Zn₃CrZr₄ (P4/mmm, tetragonal) / MACE-MPA-0 (machine-learned potential) / cell volume per atom 18.3 A^3/atom
YPt2Ge2 (P4/nmm) / GGA-PBEsol (remark: without LO-TO splitting) / highest phonon wavenumber at q = 0 (without LO–TO splitting) 265 cm-1
In₂AuCa (Cmcm, orthorhombic), (110) surface plane, 8.4 Å film / v2-sregTM / electron work function 3.15 eV
ordered AuIn₀.₅Al₁.₅ (P-4m2, tetragonal), neutral Au on the In site, 24-atom cell / SCAN+rVV10 / density of electronic states g(E) within roughly 0.4 eV on either side of the Fermi level 0.308 states/eV per atom
CaMgTe2O8 (P-3m1) / r²SCAN / single-crystal elastic constant C44 9.60 GPa / VRH Poisson's ratio 0.382 / polycrystalline longitudinal elastic wave velocity v_l 4.947 km s⁻¹ / isotropic aggregate V_S 2.160 km s⁻¹ / θ_D from elastic constants 292.6 K
HfYGe (P4/nmm, tetragonal), neutral Y vacancy defect, 24-atom cell / r²SCAN / density of electronic states g(E) within roughly 0.4 eV on either side of the Fermi level 0.749 states/eV per atom
CrBiF₆ (R-3, rhombohedral), neutral Li interstitial defect, 32-atom cell / r²SCAN+rVV10 / cell spin magnetic moment 13 μ_B / max. atomic spin moment m_s 2.791 μ_B
NiBi2F8 (C2/m) / LDA+U (remark: not the ground state) / magnetic moment 0.18 μB per atom
Pd₂Cr₃, (110)-oriented film, about 8 Å thick, with V for the outermost Cr / HSE / density of electronic states g(E) within roughly 0.2 eV on either side of the Fermi level 0.604 states/eV per atom
FeLiC₂O₆ (R-3, rhombohedral) / mBJ (remark: not the ground state) / calculated largest gap near E_F 2.413 eV / calculated HOMO-LUMO gap 2.413 eV
AlAg₅ (Pmmn, orthorhombic), neutral Ag vacancy defect (site 2 of 3), 24-atom cell, Al-rich / r²SCAN / energy of formation 0.76 eV
Ba3ScNb2O9 (P-3m1), neutral Ba vacancy (site 1 of 2), 30-atom cell, from the pure elements / MACE-MPA-0 (machine-learned potential) / energy of formation 3.81 eV